Ni₅AlSe (space group P4/mmm, No. 123) | r²SCAN | formation energy: -0.17 eV/atom